According to DFT-r2SCAN, the vacancy-hafnium pair (V_O–Hf_La) in A-lanthanum sesquioxide (charge +3, on the O site with 4 La at 2.37 to 2.45 Å) has an average Bader charge of 4 La atoms 4.0 Å from the defect center of 2.10 e, an average Bader charge of 3 La atoms 4.7 Å from the defect center of 2.11 e and a Bader atomic charge at a single La site (distance to defect centre: 4.9 Å) of 2.10 e.

At the DFT-r2SCAN level, an interstitial La atom in porous organosilicate glass (SiCOH) with two methyls per three Si atoms (charge 0, mean over cells' lowest sites) (remark: the glass is a bond-switching model) shows an atoms-in-molecules (AIM) charge on La of 1.93 e and a total magnetic moment of 1 μ_B.

At the DFT-r2SCAN level, lanthanum substituting for tantalum (La_Ta) in TaN (tantalum(III) nitride) (No. 189) (the lowest of the inequivalent sites) shows a partial charge on lanthanum from Bader analysis of 1.24 e, a La magnetic moment of 0 μ_B, a relaxation volume of 8.6 Å^3 and a minimum La-N distance of 2.28 Å.